Simulation summary

[r2SCAN] lanthana (La2O3) (Pbcn): modulus of rigidity (G) = 45 GPa, Young's modulus E = 121 GPa
[r2SCAN+rVV10] ordered Mg0.75Zn0.25Sc2Se4 (P2/m): modulus of rigidity (G) = 38 GPa, Young's modulus E = 93 GPa
[r2SCAN] NdCuGe (P63/mmc): modulus of rigidity (G) = 49 GPa, Young's modulus E = 124 GPa
[r2SCAN] ZrCo7Ga16 (I4/mmm): modulus of rigidity (G) = 52 GPa, Young's modulus E = 135 GPa
[r2SCAN+rVV10] NaZnSnPS (R3m): modulus of rigidity (G) = 25 GPa, Young's modulus E = 64 GPa
[r2SCAN+rVV10] Mn2AlN3 (P-3m1): modulus of rigidity (G) = 151 GPa, Young's modulus E = 373 GPa
[r2SCAN+rVV10] ordered CuGa0.75Al0.25Te2 (P-4): modulus of rigidity (G) = 28 GPa, Young's modulus E = 72 GPa
[r2SCAN] Pd7Se4 (P2_12_12): modulus of rigidity (G) = 29 GPa, Young's modulus E = 80 GPa
[r2SCAN] Hf4Zr16O37S (P1): modulus of rigidity (G) = 90 GPa, Young's modulus E = 228 GPa
[r2SCAN] PbMgO3 (R3c): modulus of rigidity (G) = 73 GPa, Young's modulus E = 186 GPa
[r2SCAN] iron(III) tellurite (Fe2(TeO3)3) (P6_3/m): modulus of rigidity (G) = 16 GPa, Young's modulus E = 42 GPa
[r2SCAN] KSr2PbCuO4 (P-1): modulus of rigidity (G) = 28 GPa, Young's modulus E = 71 GPa
[r2SCAN] Be4ThN4 (P4/nbm): modulus of rigidity (G) = 133 GPa, Young's modulus E = 327 GPa
[r2SCAN] half-Heusler lithium zinc arsenide: modulus of rigidity (G) = 47 GPa, Young's modulus E = 112 GPa
[r2SCAN+rVV10] Cs12HfSiTe2F16 (P4/mmm): modulus of rigidity (G) = 13 GPa, Young's modulus E = 34 GPa
[r2SCAN+rVV10] ordered RhIn0.5Ga0.5 (Fm-3m): modulus of rigidity (G) = 38 GPa, Young's modulus E = 108 GPa
[r2SCAN] Cs8Ta5V3N16 (P-43m): modulus of rigidity (G) = 41 GPa, Young's modulus E = 108 GPa
[r2SCAN] Zr16Au17In15 (Fmm2): modulus of rigidity (G) = 45 GPa, Young's modulus E = 119 GPa
[r2SCAN] ScAl2 (P6/mmm): modulus of rigidity (G) = 75 GPa, Young's modulus E = 176 GPa
[r2SCAN+U] Li2MnTiO4 (P4122): modulus of rigidity (G) = 37.6 GPa, Young's modulus E = 101 GPa
[r2SCAN] Ca2AgSi3 (Fmmm): modulus of rigidity (G) = 49 GPa, Young's modulus E = 119 GPa
[r2SCAN+rVV10] CsOH·3H2O (P2_1/c): modulus of rigidity (G) = 5 GPa, Young's modulus E = 14 GPa
[r2SCAN+U] pre-perovskite PTO: modulus of rigidity (G) = 41 GPa, Young's modulus E = 103 GPa [measured: PbTiO3 (P4mm): Young's modulus 81 GPa (298 K)]
[r2SCAN] Mg2HfZr4TiN8 (C2/m): modulus of rigidity (G) = 180 GPa, Young's modulus E = 434 GPa